Calculations on Ni2Ba2As2N in C2/m, #12 with r²SCAN yield an elastic constant (C46) of 5.3 GPa.